Simulation summary

O8 Si3 Zr1 (Cmmm, no. 65), (010) face, 9.5 Å film by HSE06@PBE -> calculated minimum direct energy gap 4.487 eV
Au (Fm-3m) by DFT (PBE) -> near-Fermi-level density of states (DOS, window half-width ≈ 0.2 eV) 0.284 states/eV per atom, average electron speed at the Fermi level 13.35 10⁵ m/s
N5 Sc1 V4 (P4/mmm, no. 123), Va_N⁰ defect (4-fold site), 30-atom cell by DFT (PBE) -> near-Fermi-level density of states (DOS, window half-width ≈ 0.4 eV) 0.550 states/eV per atom, near-EF spin polarization -3.64 %, total spin magnetic moment of the cell 1.016 μB, maximum local spin moment 0.103 μB
Ge3 Si5 (R3m, no. 160), Sb_Si defect (site 2 of 5), 1 in 20 by DFT (PBEsol) -> calculated occupied-unoccupied gap 0.000 eV
Os (P63/mmc), (10-10) surface, 7.1 Å film by DFT (r2SCAN) -> near-Fermi-level density of states (DOS, window half-width ≈ 0.2 eV) 1.128 states/eV per atom
Mo2 S2 Se1 Te1 (Pm, no. 6), 2D slab, 2 layers by PBE+D3(BJ) -> direction-averaged hole mass mh (harmonic mean) 2.094 m_0
C1 Hf4 N1 (Cmmm, no. 65) by DFT (PBEsol) (remark: doubtful: it includes the strain energy of another functional's geometry) -> ΔEf -1.00 eV per atom
CoNi (R-3m), (11-20) surface, 6.1 Å film by DFT (PBEsol) -> surface energy 2.82 J/m^2